First-principles data

[rVV10] rhombohedral Bi2Te3 (R-3m), +1.6% uniaxial strain along [0001]: harmonic mean of the directional hole effective masses = 0.107 m₀, E_strain = 0.812 meV per atom, longitudinal stress in uniaxial tension (+) or compression (−) = 0.446 GPa [measured: unstrained Bi2Te3 (R-3m): hole mass 0.21 m_e (300 K)]
[DFT-LDA] BiRh4P3S4 (P1, no. 1), P1 order with 42% unlike pairs: electron effective mass = 1.69 m₀
[PET-OMat-S (machine-learned potential)] MgZn3Hg2Te6 (C2): formation energy per atom = -0.4 eV/atom
[PET-OMat-S (machine-learned potential)] ordered ZrIn0.5Al0.25Ga0.25 (Cmmm, no. 65), -1% biaxial strain in the (001) plane: cell volume per atom = 20 Å³/atom
[DFT (r2SCAN)] CrNbMo2W2C6 (Cm, no. 8), -3.6% biaxial strain in the (001) plane, other dimensions held: average DOS within approximately ±0.4 eV of the Fermi level = 0.303 states/eV per atom, ⟨σ_∥⟩ (tension positive) = -38.28 GPa
[r2SCAN+SOC] CuMo4GeC2 (P-6m2, no. 187), on the lattice of Mo4AuGeC2: computed band gap = 0.0 eV
[DFT (PBEsol)] LaNi2N4 (I41/a): average DOS within approximately ±0.4 eV of the Fermi level = 0.953 states/eV per atom, G_H = 22.34 GPa, Young's modulus (Voigt–Reuss–Hill average) = 63.74 GPa, second-order elastic constant C11 = 167.4 GPa, second-order elastic constant C12 = 92.65 GPa, second-order elastic constant C13 = 145.3 GPa
[rev-vdW-DF2] Ti2W2SSe7 (P3m1): average DOS within approximately ±0.4 eV of the Fermi level = 0.307 states/eV per atom
[r2SCAN+SOC] Al5Co4Ru (P4/mmm, no. 123): average DOS within approximately ±0.2 eV of the Fermi level = 0.306 states/eV per atom
[PET-OMAD-S+D3(BJ) (machine-learned potential)] C5FeO5 (C2/c, no. 15), at 3 GPa: lowest zone-center optical phonon frequency (negative if imaginary) = 46.26 1/cm
[DFT (PBEsol)] ZnBaNaSb (F-43m, no. 216): computed band gap = 0.6 eV
[HSE06+D3(BJ)] C5H6IN3O2 (P212121), at 0.5 GPa (remark: doubtful): harmonic mean of the directional hole effective masses = 6.686 m₀